Calculated properties

We ran MS2 on BaPtGa in P63/mmc (on the lattice of SrPtGa) and found that its density of states within about 0.2 eV of the Fermi energy is 0.594 states/eV per atom.
We ran RS-DDH on SbP3O4F4 in #1 (in the unit cell of SbAs3O4F4) and found that its theoretical energy band gap is 5.98 eV.
When Cr2CSn in #194 is calculated with DFT (PBEsol), the net magnetic moment μ is 0.47 μB/atom.
When SrZnInCdGa in C2 is calculated with OFR2, the density of states within about 0.4 eV of the Fermi energy is 0.409 states/eV per atom and the mixing energy relative to SrZnInGa2 and SrZnInCd2 in the Imm2 structure is 34.38 meV/atom.
When Ge7S5SeTe in #160 is calculated with mBEEF (remark: doubtful: it includes the strain energy of another functional's geometry), the formation energy from the elements is -0.07 eV/atom.
We ran r2SCAN+D3(BJ) on AlTe in #166 (initial symmetry C2/m) and found that its energy difference ΔE with respect to the R3m phase is 1.87 meV/atom.
When Ge2Te3 in #166 is calculated with DFT-LDA, the minimum optical phonon frequency ω_min at the Γ point (imaginary modes negative) is 60.99 cm⁻¹.
We ran HISS on Y2IrSi in #38 and found that its V/N is 22.0 Å^3/atom.
We ran AM05 on KBeSb in #187 and found that its hole effective mass m_h* harmonically averaged over directions is 0.304 m0, its VRH shear modulus G is 23.04 GPa, its Young's modulus (Voigt–Reuss–Hill average) is 55.61 GPa, its elastic stiffness coefficient c11 is 98.23 GPa and its elastic stiffness coefficient c12 is 24.82 GPa.
We ran PET-MAD-S 1.6 (machine-learned potential) on Ca2Ru4Ge2AsP in #38 and found that its bulk modulus is 98 GPa.
When CaC4Se4 in #141 is calculated with DFT (PBEsol), the formation energy from the elements is 0.25 eV/atom.
We ran HSE06 hybrid DFT on BaCuAs in #187 and found that its minimum optical phonon frequency ω_min at the Γ point (imaginary modes negative) is 98.57 cm⁻¹.
When ReAlGe in #129 is calculated with M05-2X, the theoretical energy band gap is 3.47 eV.
We ran MACE-MPA-0 (machine-learned potential) on BaSrCa3Te5 in Cm and found that its aggregate shear-wave velocity V_S is 2.196 km s⁻¹ and its Θ_D (elastic) is 219.1 K.
When Ti2CSi MAX phase ((0001)-plane biaxial strain: +0.5%) is calculated with SCAN, the E(ε) − E(0) is 0.698 meV/atom and the direction-averaged in-plane stress σ_ip (positive for tension) is 1.576 GPa.
When Ta3NbPt in #8 is calculated with r2SCAN meta-GGA, the V/N is 17.3 Å^3/atom.
When NbGeP in #129 is calculated with DFT-LDA, the density of states within about 0.2 eV of the Fermi energy is 0.289 states/eV per atom.
When Li2MgSnS4 in P2/m is calculated with r2SCAN meta-GGA, the formation energy from the elements is -1.21 eV/atom.
We ran DFT (PBEsol) on Al5N3O3 in Pmm2 and found that its formation energy from the elements is -2.08 eV/atom.
We ran DFT (PBEsol) on Cu3Ag3Al2 in #189 (in the unit cell of Au3Ag3Al2) and found that its basal-plane ρ_e-ph at room temperature is 16.24 μΩ cm, its phonon-limited electrical resistivity ρ_c at room temperature is 12.03 μΩ cm, its electron-phonon mass enhancement parameter λ is 0.356 and its electron MFP at room temperature is 11.11 nm.
We ran r2SCAN+D4 on AuSO4 in #82 and found that its density of states within about 0.2 eV of the Fermi energy is 0.675 states/eV per atom.
When SrMoS4 in I41/a is calculated with r2SCAN meta-GGA, the V/N is 26.3 Å^3/atom.
We ran MACE-MPA-0 (machine-learned potential) on CdHfO3 in #63 (remark: without LO-TO splitting) and found that its highest optical phonon frequency at Γ is 677 cm⁻¹.
When HfH2SeS in #12 is calculated with r2SCAN+D3(BJ), the V/N is 20.0 Å^3/atom.